{"compound": "intermetallic Co2Fe5Pd", "space_group": "Imm2", "method": "DFT (PBEsol)", "ρ [g/cc]": 8.997, "avg. NN distance rNN [Å]": 2.477, "cell parameter a [Å]": 2.539, "length of lattice vector b [Å]": 16.69, "unit-cell parameter c [Å]": 4.388, "average distance from the Co site to its 12 nearest neighbors [Å]": 2.504}
{"compound": "Fe2Co2Pd4As3P", "space_group": "Fmm2", "method": "DFT (PBEsol)", "electronic density of states near the Fermi level (within about 0.4 eV) [states/eV per atom]": 0.846}
{"compound": "calcium platinum boride (CaPt3B)", "space_group": "P4mm", "method": "DFT (PBEsol)", "lowest zone-centre optic mode frequency (negative when imaginary) [cm⁻¹]": 95.70}
{"compound": "HfNAt", "space_group": "Pmmn", "method": "PET-MAD-S 1.6+D3(BJ) (machine-learned potential)", "formation energy per atom [eV/atom]": -1.64}
{"compound": "HfS", "space_group": "P63/mmc", "method": "HSE06 hybrid DFT", "formation energy per atom [eV/atom]": -1.52}
{"compound": "full-Heusler MnFe2Si", "system": "+2% (001) biaxial strain, out-of-plane dimension fixed", "method": "PBEsol+DMFT", "maximum long-time d-shell magnetic moment in the paramagnetic phase [μ_B]": 2.739, "maximum instantaneous local moment of a d shell [μ_B]": 3.071}
{"compound": "strontium iron cobalt carbide (Sr6FeCoC8)", "space_group": "P-1", "method": "PET-OMat-S (machine-learned potential)", "lowest zone-centre optic mode frequency (negative when imaginary) [cm⁻¹]": 45.46}
{"compound": "copper lanthanum arsenide (Cu3LaAs2)", "space_group": "P-3m1", "method": "r2SCAN+D3(BJ)", "volume per atom [A^3/atom]": 17.1}